Computed values

Within DFT-r2SCAN, Sn at the Σ7 (321)[-111] symmetric tilt grain boundary in bcc Mo (substitutional at the most open Mo site, one solute per 0.93 nm²) (remark: this method missed its lab check) is found to have a segregation energy ΔE_seg from a bulk Mo substitutional site (negative if bound) of -0.88 eV.